| crystal | space group | system | functional | elastic Debye temperature [K] |
|---|---|---|---|---|
| RuGa | Pm3̄m | in the unit cell of RuSi | PBEsol | 501.2 |
| CoZnTe2 | R-3m | - | PBE | 201.8 |
| ordered Cd₀.₅Zn₀.₅Te | P3m1 | - | PBEsol | 184.6 |
| Hf₂N₂S | P3̄m1 | - | PBEsol | 411.3 |